Computed values

[HSE06 on r2SCAN geometries] non-crystalline InGaZnO4 formed by cooling at 3 kelvin per picosecond, Ga atom (neighbours O at 1.83, 1.84 and 1.88 Å; nearest metal Zn at 2.97 Å; 1.6 Å from the defect) with the most spin in its sphere at an O vacancy (charge +1; the missing O was bonded to 2 Ga and 1 Zn; nearest metals Ga at 1.6 Å, Zn at 1.7 Å, Ga at 2.1 Å, Zn at 3.6 Å and Zn at 3.6 Å) (remark: a learned potential made the glass; this form is never the stable one in HSE06): site-projected s spin magnetisation (PAW sphere) = 0.080 electrons, l = 1 projected spin population in the atom's PAW augmentation sphere = 0.108 electrons, l = 2 spin population in the atom's PAW augmentation sphere = 0.011 electrons
[HSE06 at r2SCAN's lattice] baddeleyite-type hafnium oxide, C at an interstitial site (C_i), charge +2, C1 symmetry: mean C–O distance (defect C to 2 O neighbours) = 1.310 angstrom
[rev-vdW-DF2] reaction Ni(CH2CHCH2)(Cp)* → Ni(CH2CHCH)(Cp)* + H* on Al/Ni-terminated NiAl(110) precovered with 2.1 CH2CHCH2 per nm², 0.94 nm² cell (remark: this method missed its lab check on clean surfaces' barriers): activation energy (Ea) relative to the adsorbed reactant state = 1.31 eV, transition-state energy relative to the gas-phase reactant = 0.60 eV, change in transition-state energy from the clean surface, with both energies relative to the gas = 0.23 eV
[RPBE//rev-vdW-DF2] reaction MoO2Br2* + Si* → MoO2Br* + SiBr* on Si-terminated hexagonal MoSi2(10-11): activation barrier from reactants adsorbed at infinite separation = 0.90 eV